Simulation summary

ordered AgInS0.5Te1.5 (space group C2) | HSE | computed widest gap near the Fermi level: 1.042 eV | computed gap between filled and empty levels: 1.042 eV
Bi4As2S3 (space group P-3m1), point defect Ge_{As}, on 1 of 8 sublattice sites | HSE06+D3(BJ) | computed widest gap near the Fermi level: 0.771 eV | computed gap between filled and empty levels: 0.000 eV
Ba2H3I (space group P-3m1), point defect Sr_{Ba}, doped with 5.56% strontium | HSE | computed widest gap near the Fermi level: 3.161 eV | computed gap between filled and empty levels: 3.161 eV
Mg5ZnO6 (space group R32), boron atom occupying a zinc lattice site, sublattice concentration 1/4 | HSE | computed widest gap near the Fermi level: 4.321 eV | computed gap between filled and empty levels: 0.000 eV
Zn2Si3O8 (space group C2/m), point defect Cd_{Zn}, on 1 of 6 sublattice sites | HSE | computed widest gap near the Fermi level: 4.966 eV | computed gap between filled and empty levels: 4.966 eV
RaSnF6 (radium tin fluoride) (space group R-3), point defect Va_{F}^×, cell size N_atoms = 24 | HISS | computed widest gap near the Fermi level: 4.405 eV | computed gap between filled and empty levels: 2.519 eV | net spin moment of the cell: 1 μB | largest spin moment on one atom: 0.169 μB
Ga2Se2Te (space group I41md) | SOGGA | computed widest gap near the Fermi level: 1.648 eV | computed gap between filled and empty levels: 1.648 eV
Cs2NaAsBr6 (space group Fm-3m), neutral Na interstitial, 30-atom cell | HSE | computed widest gap near the Fermi level: 2.914 eV | computed gap between filled and empty levels: 0.000 eV
Ba2Zn2O2SeTe (space group P3m1), As substituting for Se, 1 in 4 | HSE | computed widest gap near the Fermi level: 2.517 eV | computed gap between filled and empty levels: 0.000 eV
ordered Si0.5Ge0.4Sn0.1 (space group Cm), point defect C_{Sn}, on 1 of 5 sublattice sites | HSE | computed widest gap near the Fermi level: 0.888 eV | computed gap between filled and empty levels: 0.888 eV
ZrSn3Se8 (zirconium tin selenide) (space group P2/m) | r2SCAN+D3(BJ) | computed widest gap near the Fermi level: 0.323 eV | computed gap between filled and empty levels: 0.323 eV
Bi2Sr2O2Te3 (space group C2/m), point defect Va_{O}^×, cell size N_atoms = 27 | evGW@r2SCAN | computed widest gap near the Fermi level: 1.341 eV | computed gap between filled and empty levels: 1.341 eV
Cs2MnSe2 (cesium manganese selenide) (space group Ibam), point defect F_{i}^×, cell size N_atoms = 30 | HSE (remark: not the ground state) | computed widest gap near the Fermi level: 1.982 eV | computed gap between filled and empty levels: 0.697 eV | net spin moment of the cell: 29 μB | largest spin moment on one atom: 4.474 μB
MgZn2S3 (space group Cm), In substituting for Zn, 1 in 10 | PBE0 | computed widest gap near the Fermi level: 2.275 eV | computed gap between filled and empty levels: 1.127 eV | net spin moment of the cell: 0.999 μB | largest spin moment on one atom: 0.280 μB
LaO2 (lanthanum oxide) (space group C2/m) | r2SCAN+D4 | computed widest gap near the Fermi level: 3.952 eV | computed gap between filled and empty levels: 3.952 eV
ordered AgBS0.5Se1.5 (space group C2), point defect Sb_{Se} (site 1 of 2), on 1 of 12 sublattice sites | RS-DDH | computed widest gap near the Fermi level: 0.983 eV | computed gap between filled and empty levels: 0.681 eV | net spin moment of the cell: 1 μB | largest spin moment on one atom: 0.408 μB